At the PET-OMat-S (machine-learned potential) level, Ag$_{3}$Pd (space group I4/mmm, No. 139) (with the lattice vectors of Ag$_{3}$Cu) shows a softest optical mode frequency at q = 0 (negative if unstable) of 123.6 cm-1.

At the r²SCAN level, In3Al3NP5 (space group P3m1) (+1.5% uniaxial strain along [1-100]) shows a softest optical mode frequency at q = 0 (negative if unstable) of 39.50 cm-1.

According to GGA-PBEsol, Ba$_{2}$PbS$_{3}$ (space group P$\bar{3}$m1, No. 164) has a softest optical mode frequency at q = 0 (negative if unstable) of 37.41 cm-1, a κ$_{ph}$(300 K) perpendicular to the c axis of 1.214 W m-1 K-1 and a directionally averaged lattice thermal conductivity at 300 K without isotope scattering of 1.135 W m-1 K-1.

At the r²SCAN level, InGa$_{3}$AlSb$_{5}$ (space group R3m, No. 160) ((0001) biaxial strain, ε = +2%) shows a softest optical mode frequency at q = 0 (negative if unstable) of 31.47 cm-1.

At the r²SCAN+D3(BJ) level, Zr$_{2}$S$_{3}$Se (space group P$\bar{3}$m1, No. 164) shows a softest optical mode frequency at q = 0 (negative if unstable) of 67.35 cm-1.

According to r²SCAN, ZrTiSi (space group I4/mmm, No. 139) has a softest optical mode frequency at q = 0 (negative if unstable) of 143.0 cm-1.

According to r²SCAN, Zn$_{2}$Si (space group Fm$\bar{3}$m, No. 225) ((001) biaxial strain, ε = +2%) has a softest optical mode frequency at q = 0 (negative if unstable) of 125.7 cm-1.

According to PET-OMat-S (machine-learned potential), L21 NbRu$_{2}$Al ((001) biaxial strain, ε = +1%) has a softest optical mode frequency at q = 0 (negative if unstable) of 189.9 cm-1.

According to r²SCAN, KCo$_{2}$P$_{2}$ (space group I4/mmm, No. 139) has a softest optical mode frequency at q = 0 (negative if unstable) of 115.8 cm-1.

At the PET-OMAD-S (machine-learned potential) level, Al$_{2}$NP (space group Pmc2$_{1}$, No. 26) shows a softest optical mode frequency at q = 0 (negative if unstable) of 121.4 cm-1, a direction-averaged lattice contribution to the thermal conductivity at 300 K of 46.55 W m-1 K-1 and a directionally averaged lattice thermal conductivity at 300 K without isotope scattering of 46.56 W m-1 K-1.

At the GGA-PBEsol level, SO$_{2}$ (sulphur dioxide) (space group Fdd2, No. 43) shows a softest optical mode frequency at q = 0 (negative if unstable) of 50.58 cm-1.

According to HSE, TaRu$_{3}$ (space group P6$_{3}$/mmc, No. 194) has a softest optical mode frequency at q = 0 (negative if unstable) of 66.98 cm-1.

According to r²SCAN, B19 WIr (space group Pmma) (-2.25% biaxial strain in the (010) plane) has a softest optical mode frequency at q = 0 (negative if unstable) of 100.7 cm-1.

According to HSE, MgCd$_{3}$Te$_{4}$ (space group P3m1, No. 156) (uniaxial strain ∥ [1$\bar{1}$00]: +2%) has a softest optical mode frequency at q = 0 (negative if unstable) of 25.07 cm-1.

According to r²SCAN, Cs$_{2}$SiCl$_{6}$ (space group Fm$\bar{3}$m, No. 225) has a softest optical mode frequency at q = 0 (negative if unstable) of 55.28 cm-1, a direction-averaged lattice contribution to the thermal conductivity at 300 K of 0.895 W m-1 K-1 and a directionally averaged lattice thermal conductivity at 300 K without isotope scattering of 0.905 W m-1 K-1.

According to PBEsol+D3, CaGeF6 (space group R-3m) has a softest optical mode frequency at q = 0 (negative if unstable) of -81.54 cm-1.